Crystal	Symmetry	System	Functional	Work function [eV]
NdOs<sub>4</sub>B<sub>4</sub>	P4<sub>2</sub>/n, #86	(100) surface plane, a half-occupied layer of Nd termination above Os	r²SCAN	3.5
Pt<sub>4</sub>B<sub>3</sub>	C2/c, #15	(001) surface plane, a half-occupied layer of B termination above Pt	r²SCAN	4.6
Pd<sub>3</sub>In<sub>7</sub>	Im-3m, #229	(100) surface plane, 4 In termination above 2 In	r²SCAN	4.2
L21 Fe<sub>2</sub>VGa	-	(111) surface plane, V termination above Fe	r²SCAN	3.8
Rh<sub>3</sub>Te<sub>4</sub>	C2/m, #12	(100) surface plane, Te termination above Te and Rh	r²SCAN	5.0
ordered Hf<sub>0.8</sub>Zr<sub>0.2</sub>N	I4/m, #87	(110) surface plane, HfN termination above HfN and HfN	r²SCAN	2.7
Nb<sub>3</sub>Te<sub>4</sub>	P6<sub>3</sub>/m, #176	(11-20) surface plane, Nb termination above Te (out of NbTe<sub>2</sub>), 2 Te (out of NbTe<sub>2</sub>), Nb and Nb	r²SCAN+rVV10	4.0
Pr<sub>4</sub>Bi<sub>3</sub>	I-43d, #220	(211) surface plane, a half-occupied layer of Pr termination above Pr and Bi	r²SCAN+rVV10	2.6